Simulation summary

Within r2SCAN+rVV10, C18H34Ge4S2 (P-1) is found to have an electron density of states mass of 5.4 m_e, an effective density of conduction states at 300 K of 3.1e+20 per cm³, a distance to the next conduction band of 1.27 eV, a hole mass of 3.7 m_e, a hole density of states mass of 7.0 m_e and an effective density of valence states at 300 K of 4.7e+20 per cm³.
Within r2SCAN+rVV10, monoclinic Am(NO3)(SO4)·3H2O (P21/m, No. 11) is found to have a site moments (Am) of 5.50 μB.
tetragonal HfTiAg4 (P4/mmm, No. 123) was studied in r2SCAN, where its states at the Fermi level equals 0.34 per eV per atom.
Within r2SCAN, monoclinic BaPdIn (C2/m, No. 12) is found to have a width of hyperbolic range of 0.00 eV and a mean interband ε2 from 800 to 2500 nm of 30.
Within r2SCAN, trigonal Mg2Rh3Sb (P-3m1, No. 164) is found to have a shear modulus of 75.1 GPa, a Young's modulus of 194 GPa, a Poisson ratio of 0.29, a density of 8.70 g/cm³, a hydrostatic bulk modulus of 155 GPa and a universal anisotropy index of 0.33.
hexagonal Ba2Au3Ga6 (P-62m, No. 189) was studied in r2SCAN, where its plasma frequency equals 3.58 eV, its rms Fermi velocity equals 5.00 ×10⁵ m/s, its resistivity times mean free path equals 21.0 ×10⁻¹⁶ Ω m², its lowest plasma frequency equals 3.17 eV, its highest plasma frequency equals 4.28 eV and its resistivity times mean free path along best axis equals 12.7 ×10⁻¹⁶ Ω m².
tetragonal Zr5GaSb2 (I4/mcm, No. 140) was studied in r2SCAN, where its states at the Fermi level equals 0.52 per eV per atom.
cubic Mn3FeS4 (P-43m, No. 215) was studied in r2SCAN, where its gap slope with pressure equals -21.6 meV/GPa, its calculated gap slope with log volume equals 0.62 eV, its calculated least direct gap slope with log volume equals 0.12 eV, its log moment slope with log volume equals 0.27 and its hydrostatic bulk modulus equals 28.5 GPa.